With DFT-r2SCAN, we obtain for MgCu4Zn8 (space group I4/mmm) a computed band-gap energy of 0.00 eV.

Calculations on RbSc2Br6 (space group C2/m) with DFT-HSE06 yield a computed band-gap energy of 1.54 eV.

Calculations on ZrNiGe (space group P63mc, no. 186) with DFT-HSE06 yield a computed band-gap energy of 0.00 eV.

Calculations on Y3Te4 (space group Pbam, no. 55) with DFT-HSE06 yield a computed band-gap energy of 0.00 eV.

Calculations on C7H8O3 (space group P-1, no. 2) with DFT-HSE06 yield a computed band-gap energy of 4.16 eV.

With DFT-HSE06, we obtain for C8H10K2O10 (space group P21/c) a computed band-gap energy of 6.27 eV.

Calculations on Ca2PdAuAl4 (space group Amm2, no. 38) with DFT-r2SCAN yield a computed band-gap energy of 0.00 eV.

With DFT-HSE06, we obtain for Ba2YAg5S6 (space group C2/m, no. 12) a computed band-gap energy of 2.24 eV.

Calculations on NaGdGe2O6 (space group C2/c, no. 15) with DFT-HSE06 yield a computed band-gap energy of 5.35 eV.

With DFT-HSE06, we obtain for TlMnScBr6 (space group P-31c) a computed band-gap energy of 3.67 eV.

Calculations on CsAuSe2 (space group Cmcm, no. 63) with DFT-HSE06 yield a computed band-gap energy of 1.72 eV.

Calculations on Ba2SrO3 (space group Immm, no. 71) with DFT-HSE06 yield a computed band-gap energy of 3.54 eV.

With r²SCAN+rVV10, we obtain for Sr2ScGeSe5 (space group Cmc21, no. 36) a computed band-gap energy of 0.00 eV.

Calculations on YbPt (space group Pnma, no. 62) with DFT-r2SCAN yield a computed band-gap energy of 0.00 eV.

Calculations on Ag12TeO7 (space group R-3, no. 148) with DFT-HSE06 yield a computed band-gap energy of 0.00 eV.

Calculations on C16H10AgF6N4O2Sb (space group P-1, no. 2) with DFT-HSE06 yield a computed band-gap energy of 3.94 eV.

With DFT-r2SCAN, we obtain for CuSc2Se4 (space group Fd-3m, no. 227) a computed band-gap energy of 0.00 eV.

Calculations on MnC4H4O4·4H2O (space group P-1, no. 2) with r²SCAN+U+rVV10 yield a computed band-gap energy of 4.18 eV.

With DFT-HSE06, we obtain for GaAlS3 (space group Pnma, no. 62) a computed band-gap energy of 3.81 eV.

Calculations on TaMoPt2 (space group I4/mmm) with DFT-r2SCAN yield a computed band-gap energy of 0.00 eV.

Calculations on Ba6Zn2Al (space group Immm, no. 71) with DFT-r2SCAN yield a computed band-gap energy of 0.00 eV.

Calculations on TlZnInCl4 (space group P21/m, no. 11) with DFT-HSE06 yield a computed band-gap energy of 3.89 eV.

Calculations on LiMnCrF6 (space group P-31c, no. 163) with DFT-HSE06 yield a computed band-gap energy of 4.97 eV.

Calculations on SrAu2F12 (space group P-4m2) with DFT-HSE06 yield a computed band-gap energy of 3.90 eV.